formula & symmetry & functional & result \\
\hline
trigonal ClFr3H2 & P-3m1, #164 & r2SCAN+rVV10 & EFG tensor eigenvalue Vzz for H -0.009 ×10²¹ V/m²; electric field gradient asymmetry η at the hydrogen nucleus 0.00; H quadrupolar coupling constant CQ (absolute value) 0.0006 MHz; highest H NQR frequency 0.0005 MHz; EFG tensor eigenvalue Vzz for Cl 0.48 ×10²¹ V/m²; electric field gradient asymmetry η at the chlorine nucleus 0.00 \\
Eu2I3Br & P3m1 & r2SCAN+rVV10 & rate of change of the band gap with pressure -180 meV/GPa; theoretical band gap volume deformation potential 2.43 eV; theoretical hydrostatic deformation potential of the lowest direct gap (dE/d ln V) 2.39 eV; logarithmic volume derivative of the magnetic moment 0.00; bulk modulus B 13.5 GPa \\